{"compound": "trigonal CdHgTe2", "space_group": "P3m1, No. 156", "method": "r2SCAN meta-GGA", "remark": "without LO-TO splitting", "ω_max(Γ) [cm^-1]": 139}